C (Fd-3m), Mg on C's site next to S on C's site, charge +1, spin 1/2, about C3v symmetry, nucleus: C with 4 C at 1.51 to 1.55 Å, 2.31 Å from the atom with the most spin, mean of 6 alike / HSE06 / A(¹³C) principal value (smallest in magnitude) 6.74 MHz / ¹³C hyperfine tensor eigenvalue with the second-largest absolute value 6.94 MHz / ¹³C hyperfine tensor eigenvalue with the largest absolute value 11.0 MHz / core contribution to A_iso(¹³C) -1.20 MHz
4H-silicon carbide (#186), Ir_{Si}, 4H polytype, charge -2, spin 3/2, on the hexagonal site of Si, about C3v symmetry, nucleus: C with 4 Si at 1.88 to 1.90 Å, 4.77 Å from the atom with the most spin, mean of 3 alike / HSE06 / A(¹³C) principal value (smallest in magnitude) 5.93 MHz / ¹³C hyperfine tensor eigenvalue with the second-largest absolute value 5.97 MHz / ¹³C hyperfine tensor eigenvalue with the largest absolute value 8.06 MHz / core contribution to A_iso(¹³C) -0.52 MHz